Calculated properties

- BiSbSi3S9 (space group P6_3): r2SCAN (remark: doubtful: the cell and its end members may not have kept one structure) energy of mixing from Bi2Si3S9 and Sb2Si3S9 in the P63/m structure 1.464 meV/atom